First-principles data

## beta-VO(SO4)
r2SCAN+rVV10 results
mass density: 3.38 g/cm³
energy above the convex hull of competing phases: -31 meV atom⁻¹
cohesive energy of the solid: 5.15 eV/atom
experiment: VO(SO4) (α, P4/n): density 3.36 g/cm³ (powder, X-ray density)

## Ca2P2Se6 [P21/c]
DFT-r2SCAN results
mass density: 4.04 g/cm³
energy above the convex hull of competing phases: -83 meV atom⁻¹
cohesive energy of the solid: 3.67 eV/atom

## BaSe2S [P21]
DFT-r2SCAN results
mass density: 4.93 g/cm³
energy above the convex hull of competing phases: 1 meV atom⁻¹
cohesive energy of the solid: 3.77 eV/atom

## AlPSe2S2 [P1], ISPIN = 1
r2SCAN+rVV10 results
mass density: 2.88 g/cm³
cohesive energy of the solid: 3.69 eV/atom

## InP3O9 [Cc]
DFT-r2SCAN results
mass density: 3.37 g/cm³
energy above the convex hull of competing phases: -69 meV atom⁻¹
cohesive energy of the solid: 5.20 eV/atom
experiment: density 3.44 g/cm³ (monoclinic, calculated from lattice parameters)

## Ba2RhZn [P63/mmc]
vdW-DF3-opt2 results
mass density: 5.23 g/cm³
energy above the convex hull of competing phases: -42 meV atom⁻¹
density of states at the Fermi energy: 1.17 per eV per atom

## Cs2P2S6 [Immm]
rev-vdW-DF2 results
mass density: 2.94 g/cm³
energy above the convex hull of competing phases: -51 meV atom⁻¹

## CsTbTe4 [P4/nbm]
DFT-HSE06 results
mass density: 5.91 g/cm³
energy above the convex hull of competing phases: -32 meV atom⁻¹

## Ba2Al3Si [Pmm2]
DFT-r2SCAN results
mass density: 3.57 g/cm³
energy above the convex hull of competing phases: 16 meV atom⁻¹
cohesive energy of the solid: 3.62 eV/atom
density of states at the Fermi energy: 0.52 per eV per atom

## Cu2ZnSiSe3S [P1]
DFT-r2SCAN results
mass density: 5.01 g/cm³
energy above the convex hull of competing phases: 5 meV atom⁻¹
cohesive energy of the solid: 3.59 eV/atom

## YMo16O44 [P1]
r2SCAN+U results
mass density: 4.06 g/cm³
energy above the convex hull of competing phases: 3 meV atom⁻¹

## HfIn [P4/mmm]
r2SCAN+rVV10 results
mass density: 11.56 g/cm³
energy above the convex hull of competing phases: -19 meV atom⁻¹
cohesive energy of the solid: 4.95 eV/atom
density of states at the Fermi energy: 0.53 per eV per atom

## Ba3IrO6 [C2/m]
DFT-r2SCAN results
mass density: 6.91 g/cm³
energy above the convex hull of competing phases: -8 meV atom⁻¹
cohesive energy of the solid: 5.24 eV/atom

## Cu2Te [C2/m]
r2SCAN+rVV10 results
mass density: 7.53 g/cm³
energy above the convex hull of competing phases: 12 meV atom⁻¹
cohesive energy of the solid: 3.64 eV/atom
density of states at the Fermi energy: 0.23 per eV per atom
experiment: Cu2Te (hexagonal, P6/mmm): density 7.34 g/cm³; Cu2Te (phase not stated): cohesive energy 3.18 eV per atom (heats of formation)

## Ti2Sn [P63/mmc]
r2SCAN+rVV10 results
mass density: 6.59 g/cm³
energy above the convex hull of competing phases: 12 meV atom⁻¹
cohesive energy of the solid: 4.84 eV/atom
density of states at the Fermi energy: 0.28 per eV per atom

## NaNbN2 [R-3m]
DFT-r2SCAN results
mass density: 5.02 g/cm³
energy above the convex hull of competing phases: 12 meV atom⁻¹
cohesive energy of the solid: 5.26 eV/atom

## cubic LaAlO3
DFT-r2SCAN results
mass density: 6.54 g/cm³
energy above the convex hull of competing phases: -67 meV atom⁻¹
cohesive energy of the solid: 6.82 eV/atom
experiment: LaAlO3 (perovskite, R-3c): density 6.532 g/cm³ (from unit-cell volume)

## CsCuAu2S2 [C2/m]
r2SCAN+rVV10 results
mass density: 6.65 g/cm³
energy above the convex hull of competing phases: 10 meV atom⁻¹
cohesive energy of the solid: 3.64 eV/atom

## HfZr4N5 [R-3m]
DFT-PBEsol results
mass density: 8.69 g/cm³
energy above the convex hull of competing phases: 12 meV atom⁻¹
density of states at the Fermi energy: 0.37 per eV per atom

## CuZn3GaS5 [P1]
DFT-r2SCAN results
mass density: 4.23 g/cm³
energy above the convex hull of competing phases: 12 meV atom⁻¹
cohesive energy of the solid: 3.44 eV/atom

## Y2B3C2 [Cmmm]
DFT-r2SCAN results
mass density: 4.59 g/cm³
energy above the convex hull of competing phases: 3 meV atom⁻¹
density of states at the Fermi energy: 0.29 per eV per atom

## FeCo4Ni7 [P-1]
DFT-r2SCAN results
mass density: 9.09 g/cm³
energy above the convex hull of competing phases: 31 meV atom⁻¹
cohesive energy of the solid: 4.71 eV/atom
density of states at the Fermi energy: 0.79 per eV per atom

## Mn2FeAl3 [P4/mmm]
DFT-r2SCAN results
mass density: 5.15 g/cm³
energy above the convex hull of competing phases: 17 meV atom⁻¹
cohesive energy of the solid: 3.93 eV/atom
density of states at the Fermi energy: 0.48 per eV per atom

## Sc3P2Te [P63/mmc]
DFT-r2SCAN results
mass density: 4.33 g/cm³
energy above the convex hull of competing phases: -9 meV atom⁻¹
cohesive energy of the solid: 5.18 eV/atom
density of states at the Fermi energy: 0.27 per eV per atom

## rock salt YSb
DFT-r2SCAN results
mass density: 5.85 g/cm³
energy above the convex hull of competing phases: -307 meV atom⁻¹
cohesive energy of the solid: 4.73 eV/atom
density of states at the Fermi energy: 0.11 per eV per atom
experiment: density 5.97 g/cm³ (298 K), cohesive energy 911 kJ/mol (heats of formation)

## Ba2Mg3F10 [C2/m]
DFT-r2SCAN results
mass density: 4.51 g/cm³
energy above the convex hull of competing phases: -3 meV atom⁻¹
cohesive energy of the solid: 5.19 eV/atom

## AgCuHgSnS4 [I-4]
DFT-r2SCAN results
mass density: 5.61 g/cm³
energy above the convex hull of competing phases: 2 meV atom⁻¹
cohesive energy of the solid: 3.14 eV/atom

## eta-Mo6Fe6C
DFT-r2SCAN results
mass density: 9.13 g/cm³
energy above the convex hull of competing phases: 68 meV atom⁻¹
cohesive energy of the solid: 5.30 eV/atom
density of states at the Fermi energy: 0.72 per eV per atom

## ordered Hg0.5Cd0.5S [P3m1]
r2SCAN+rVV10 results
mass density: 6.18 g/cm³
energy above the convex hull of competing phases: 25 meV atom⁻¹
cohesive energy of the solid: 2.55 eV/atom

## GeTe2 [R-3m]
optB86b-vdW results
mass density: 6.61 g/cm³
energy above the convex hull of competing phases: 109 meV atom⁻¹
density of states at the Fermi energy: 0.75 per eV per atom

## γ-In2Se3 [P61]
DFT-r2SCAN results
mass density: 5.18 g/cm³
energy above the convex hull of competing phases: -24 meV atom⁻¹
cohesive energy of the solid: 3.17 eV/atom
experiment: In2Se3 (orthorhombic): density 5.67 g/cm³; In2Se3 (phase not stated): cohesive energy 3.05 eV per atom (heats of formation)

## Y3Pd2Au3 [P-62m]
r2SCAN+rVV10 results
mass density: 10.62 g/cm³
energy above the convex hull of competing phases: 24 meV atom⁻¹
cohesive energy of the solid: 5.07 eV/atom
density of states at the Fermi energy: 0.62 per eV per atom